Formula & Space group & Method & Remark & Result \\
\hline
LaInSe$_3$ & P4mm & r2SCAN+rVV10 & - & magnetization M 0.00 Bohr magnetons per atom \\
Cs$_{23}$Ti$_{12}$O$_{35}$ & P1 & r2SCANh & - & r2SCANh band gap 2.58 eV; difference between the direct and fundamental band gaps (r2SCANh) 0.70 eV \\
RaCdO$_2$ & I4/mcm & r2SCAN & - & energy above the convex hull of competing phases 100 meV atom⁻¹ \\
SrFe2SiO5 & P63 & r2SCAN+U & - & largest atomic magnetic moment 3.32 μ_B; magnetisation μ$_{0M}$ 0.00 T; E(lowest non-FM order) − E(FM) -46 meV per magnetic atom \\
Mg3VO4 & P4/mmm & r2SCAN+U & - & largest atomic magnetic moment 2.17 μ_B; magnetisation μ$_{0M}$ 0.00 T; E(lowest non-FM order) − E(FM) -205 meV per magnetic atom \\
(101) FeCoAl$_2$ surface & Imma & r2SCAN & - & E$_{vac}$ − E$_F$ 4.42 eV \\
La3GdO & Pm-3m & r2SCAN+rVV10 & - & largest atomic magnetic moment 7.82 μ_B; magnetisation μ$_{0M}$ 0.00 T; magnitude of the spin polarization at the Fermi level 0.00 %; E(lowest non-FM order) − E(FM) -133 meV per magnetic atom \\
double perovskite Nd2ZnIrO6 & - & r2SCAN & - & G-modulus 54 GPa; Young's modulus (Y) 148 GPa \\
Cu4IrO4 & I4/mmm & r2SCAN & - & E$_{form}$ -0.41 eV atom⁻¹ \\
U$_3$N$_5$ & Fdd2 & r2SCAN & - & mean atomic volume 14.2 A^3/atom \\
Cu$_2$NiN$_2$F$_4$ & P2/m & r2SCAN+rVV10 & the magnetic order is undecided & largest atomic magnetic moment 1.71 μ_B; magnetisation μ$_{0M}$ 0.22 T; E(lowest non-FM order) − E(FM) 0.0 meV per magnetic atom \\
MgIrAs$_2$Se$_6$ & P2$_1$ & r2SCAN+rVV10 & - & E$_{form}$ -0.45 eV atom⁻¹ \\
Ni$_2$Al & P-3m1 & r2SCAN & - & magnetization M 0.00 Bohr magnetons per atom \\
PdPtS$_2$ & R-3 & HSE06 & - & theoretical E$_g$^dir 1.45 eV; density 6.71 g/cc; energy above the convex hull of competing phases 47 meV atom⁻¹ \\
(10-10) Ti$_2$Mn$_3$Al surface & P6$_3$/mmc & r2SCAN & - & E$_{vac}$ − E$_F$ 4.24 eV \\
BaCu3O4 & Cmmm & HSE06 & - & largest atomic magnetic moment 0.69 μ_B; magnetisation μ$_{0M}$ 0.00 T; E(lowest non-FM order) − E(FM) -103 meV per magnetic atom \\